Calculated properties

Pb2IClF2 (P4/nmm) by DD-r2SCANH with spin-orbit coupling → computed band gap E_g 3.21 eV
Ca2MnTiO6 (P21/c) by Boltzmann equation in r2SCAN+U → relative contribution of phonon coherences to the lattice thermal conductivity at 300 K (BTE, r2SCAN+U) 12.49 %, mean relative phonon linewidth at 300 K (BTE, r2SCAN+U) 1.97 %
LiBC4N4 (P-43m) by a calculation of effective masses (r2SCAN on HSE06's structure, without spin-orbit coupling) → energy separation between the highest and second-highest valence bands at the VBM k-point 0.00 eV
(20-21) PrRh6P4 surface (P-6) by r²SCAN → surface energy σ 1.32 J/m²
Pd3Ge4 (R-3m) by r2SCAN+rVV10, from the optical spectrum → free-carrier plasma energy 6.40 eV
Mg2GeSiN4 (Pc), temperature: 600, bands: hse06, carriers: electrons, doping: 19 by strained cells' levels (r2SCAN, without spin-orbit coupling) → electron deformation potential 5.6 eV
ScRu4Ga3 (Pmmm) by r²SCAN → V/N 14.2 Å³/atom
Ca2Pb3O8 (C2/m) by r²SCAN → D_calc 6.95 g/cm3, energy relative to the most stable decomposition products 19 meV per atom, E_coh 4.43 eV/atom